Simulation summary

Compound	System	Method	Remark	Result
m-hafnium dioxide	tungsten incorporated on the hafnium sublattice, total magnetic moment 2 μB for q = 0 and 3 μB for q = -1	DD-r2SCAN + one-dimensional multiphonon theory with HSE06 coupling	other routes probably dominate; such values missed their lab check badly, and real capture can be far faster	direct multiphonon capture cross-section at 300 K (electron capture at charge 0) 8.2e-17 cm²
wurtzite Al$_{0.67}$Sc$_{0.33}$N with substitutional Si (4.17% of cations) and substitutional C (4.17% of anions)	σ = 0, single SQS configuration, Al$_{30}$Sc$_{16}$Si$_{2}$C$_{2}$N$_{46}$	GGA-PBEsol	the same calculation in r2SCAN+rVV10 missed its lab check	optical permittivity perpendicular to c 5.56; optical permittivity along c 5.93
rutile TiO2 with 1 Ge for Ti in 8 formula units	(001) film at -2% biaxial strain, space group C2/m	r2SCAN+rVV10	not checked against measurements	effective coordination number of Ge 6; largest displacement of Ge from its ideal site 0.00 Å; largest displacement of O from its ideal site 0.06 Å
gas-phase dissociative electron attachment e⁻ + NC4H8 → C4H7N (SMILES C1=NCCC1) + H⁻	parent molecule: the neutral radical of the pyrrolidino ligand	ωB97M-V//ωB97X-D3(BJ)	not checked against measurements	thermochemical threshold energy at 0 K 0.51 eV